Computed values

O at the coincidence interface of Mo(110) with Ta-terminated WC-type TaN(0001), one solute atom per 1.05 nm², matched at 15:14 surface cells, rotated by 0.4°, TaN strained by 1.4% and -0.7%
functional: r²SCAN
remark: this method missed its lab check; an idealized interface, with no sites tried inside the TaN; the host has moments that may be an artifact
ΔW_sep per solute atom (Rice-Wang), solute on the Mo fracture surface, negative for embrittlement: -1.55 eV
change in work of separation per unit area (solute on the Mo fracture surface): -0.24 J/m2

ZrSiO4 (I41/amd), vacancy of Zr next to interstitial H, in its lowest form at each charge
functional: r²SCAN
remark: not checked against measurements
relaxation volume in charge state -1 with the Fermi level at the valence band maximum: 3.9 Å^3
relaxation volume of the defect with charge -1, electron chemical potential at the CBM: -0.5 Å^3
∂E^f/∂ε_biax, (001) plane, tensile ε > 0, q = -1, EF = VBM: -3 meV/%
dE_f/dε for uniaxial stress ∥ [100] (ε > 0 in tension, q = -1, EF = E_VBM, min. over orientations): -59 meV/%
strain coefficient of the formation energy (tension positive) for uniaxial loading along [100] with free lateral relaxation, most positive over orientations, charge -1, Fermi level at EV: 56 meV/%